Simulation summary

Rh2YSi2 (space group I4/mmm) by r2SCAN + spin-orbit coupling (remark: not checked against measurements) => combined area of the spin-up and spin-down Fermi surfaces 19.5 Å⁻², mean Fermi velocity vF 5.87 ×10⁵ m/s, Fermi-level DOS per atom 0.458 states/(eV atom)
Al3Ru2 (space group I4/mmm) by LAK (remark: not checked against measurements) => combined area of the spin-up and spin-down Fermi surfaces 17.9 Å⁻², mean Fermi velocity vF 6.74 ×10⁵ m/s, Fermi-level DOS per atom 0.229 states/(eV atom)
GaRhLi2 (space group F-43m) by DFT-HSE06 (remark: not checked against measurements) => combined area of the spin-up and spin-down Fermi surfaces 32.3 Å⁻², mean Fermi velocity vF 9.96 ×10⁵ m/s, Fermi-level DOS per atom 0.272 states/(eV atom)
Li2PdIn (space group F-43m) by RPBE (remark: not checked against measurements) => combined area of the spin-up and spin-down Fermi surfaces 32.3 Å⁻², mean Fermi velocity vF 9.15 ×10⁵ m/s, Fermi-level DOS per atom 0.391 states/(eV atom)
Hf2Si (space group I4/mcm) by DFT-HSE06 (remark: not checked against measurements) => combined area of the spin-up and spin-down Fermi surfaces 14.1 Å⁻², mean Fermi velocity vF 6.36 ×10⁵ m/s, Fermi-level DOS per atom 0.299 states/(eV atom)
hcp Mg by DFT-r2SCAN (remark: not checked against measurements) => combined area of the spin-up and spin-down Fermi surfaces 29.2 Å⁻², mean Fermi velocity vF 11.7 ×10⁵ m/s, Fermi-level DOS per atom 0.377 states/(eV atom)
GaPtLi2 (space group F-43m) by LAK (remark: not checked against measurements) => combined area of the spin-up and spin-down Fermi surfaces 35.6 Å⁻², mean Fermi velocity vF 10.3 ×10⁵ m/s, Fermi-level DOS per atom 0.322 states/(eV atom)
B2 ScAl (space group Pm-3m) by DFT-PBEsol (remark: not checked against measurements) => combined area of the spin-up and spin-down Fermi surfaces 15.4 Å⁻², mean Fermi velocity vF 4.97 ×10⁵ m/s, Fermi-level DOS per atom 0.379 states/(eV atom)
LiPt (space group P-6m2) by r2SCAN + spin-orbit coupling (remark: not checked against measurements) => combined area of the spin-up and spin-down Fermi surfaces 28.8 Å⁻², mean Fermi velocity vF 9.04 ×10⁵ m/s, Fermi-level DOS per atom 0.285 states/(eV atom)
B33 AlZr by LAK (remark: not checked against measurements) => combined area of the spin-up and spin-down Fermi surfaces 23.4 Å⁻², mean Fermi velocity vF 5.56 ×10⁵ m/s, Fermi-level DOS per atom 0.556 states/(eV atom)
Ni4YSi (space group Cmmm), a < b setting by DFT-r2SCAN (remark: not checked against measurements) => combined area of the spin-up and spin-down Fermi surfaces 27.3 Å⁻², mean Fermi velocity vF 4.47 ×10⁵ m/s, Fermi-level DOS per atom 0.576 states/(eV atom)
ε-Ti2N (space group P42/mnm) by DFT-HSE06 (remark: not checked against measurements) => combined area of the spin-up and spin-down Fermi surfaces 23.7 Å⁻², mean Fermi velocity vF 5.13 ×10⁵ m/s, Fermi-level DOS per atom 0.364 states/(eV atom)
L12 Ru3Nb by DFT-PBEsol (remark: not checked against measurements) => combined area of the spin-up and spin-down Fermi surfaces 63.9 Å⁻², mean Fermi velocity vF 6.31 ×10⁵ m/s, Fermi-level DOS per atom 1.05 states/(eV atom)
tetragonal Mo5Si3 (space group I4/mcm) by DFT-PBEsol (remark: not checked against measurements) => combined area of the spin-up and spin-down Fermi surfaces 19.7 Å⁻², mean Fermi velocity vF 3.60 ×10⁵ m/s, Fermi-level DOS per atom 0.531 states/(eV atom)
H-phase AlTi2N by DFT-HSE06 (remark: not checked against measurements) => combined area of the spin-up and spin-down Fermi surfaces 21.6 Å⁻², mean Fermi velocity vF 5.34 ×10⁵ m/s, Fermi-level DOS per atom 0.362 states/(eV atom)
InAg2Mg (space group Fm-3m) by DFT-PBEsol (remark: not checked against measurements; the lattice has imaginary phonons at 295 K in one or more functionals) => combined area of the spin-up and spin-down Fermi surfaces 25.8 Å⁻², mean Fermi velocity vF 14.1 ×10⁵ m/s, Fermi-level DOS per atom 0.210 states/(eV atom)